Computed values

formula, symmetry, system, functional, result
Sr5Ag2In, Fmmm, "neutral In vacancy, 32-atom cell", vdW-DF3-opt2, electronic DOS in a window of about ±0.4 eV centered on the Fermi energy 0.824 states/eV per atom
MnFe₃, I4/mmm, "(100) face, t_film = 6.9 Å", r2SCAN meta-GGA, electronic DOS in a window of about ±0.2 eV centered on the Fermi energy 0.855 states/eV per atom; spin polarization near the Fermi level -53.10 %; largest single-site spin moment (m_max) 3.812 μ_B